Calculated properties

[HSE] PdCu4 in C2/m (remark: doubtful: it includes the strain energy of another functional's geometry): formation energy = -0.11 eV atom⁻¹
[r2SCAN+D3(BJ)] Ta2Ge in I4/mcm: formation energy = -0.35 eV atom⁻¹
[optPBE-vdW] Mo₂NiRu₃ in P6̄m2 (remark: doubtful: it includes the strain energy of another functional's geometry): formation energy = 0.11 eV atom⁻¹
[PET-MAD-S 1.6 (machine-learned potential)] Pb3SSeTe in C2/m: formation energy = -0.62 eV atom⁻¹
[r2SCAN+D3(BJ)-ATM] Nb3Te5Se in Cm: formation energy = -0.60 eV atom⁻¹
[r²SCAN] Cu₆GeIn₂Y₆ in C2/m: formation energy = -0.46 eV atom⁻¹
[GGA-PBEsol] LuO₈ScTa₂ in P2: formation energy = -3.29 eV atom⁻¹
[rev-vdW-DF2] MnRhSe₄ in P2/m, atomically thin sheet, 1-layer slab: formation energy = -0.31 eV atom⁻¹
[AM05] Co₃Ir₅Ru₄ in P3m1 (remark: doubtful: it includes the strain energy of another functional's geometry): formation energy = 0.08 eV atom⁻¹
[GGA-PBEsol] Ni₅S₈ in C2/m: formation energy = -0.39 eV atom⁻¹
[r2SCAN+SOC] As₃Ga₆N₂Sb in Pmm2 (remark: doubtful: it includes the strain energy of another functional's geometry): formation energy = -0.23 eV atom⁻¹
[GGA-PBEsol] Cd₅SSeTe₃ in Cm: formation energy = -0.45 eV atom⁻¹